1. one N atom replacing one O atom in a-InGaZnO4 cooled at a rate of 270 K ps⁻¹, O site, original bond lengths Ga–O 1.90 Å, Zn–O 1.98 and 2.05 Å, In–O 2.19 Å: HSE06 (relaxed in HSE06) (remark: a learned potential made the glass; not checked against measurements, and a related check on crystals missed; one site in one model) trap depth Ec − Et (0/+) 0.82 eV, trap depth Ec − Et (−/0) 0.87 eV, trap level Et − Ev (−/+) 1.83 eV, trap level Et − Ev (0/+) 1.85 eV, trap level Et − Ev (−/0) 1.80 eV